DFT results

We ran RPBE//r2SCAN+rVV10 on the reaction SiH2Cl2(g) → SiHCl2* + H* (dissociative adsorption) at facing atoms of two dimer rows (bare Si and bare Si) on clean silicon (001) surface with a 2×1 reconstruction (2.36 nm² surface cell) (remark: r2SCAN+rVV10 missed its lab check on barriers; a state with two lone dangling bonds may have a lower, spin-polarized form) and found that its activation barrier (from the adsorbed state) is 0.18 eV, its transition-state energy (relative to the separated reactants) is 0.60 eV, its reverse barrier is 1.85 eV and its overall barrier (largest rise from any state to a later one) is 0.60 eV. When the etch step (*O)3Si(OH) + HF(g) → (*O)3SiF + H2O(g) (HF replacing OH) on α-quartz SiO2(10-10) with 7.6 vicinal silanols per nm² (1.31 nm² surface cell) is calculated with HSE06-D3(BJ)//r2SCAN+rVV10 with a ωB97M-V cluster correction (remark: r2SCAN+rVV10 missed its lab check on barriers), the activation barrier (from the adsorbed state) is 1.29 eV, the transition-state energy (relative to the separated reactants) is 0.68 eV and the reverse barrier (from the adsorbed products) is 1.41 eV.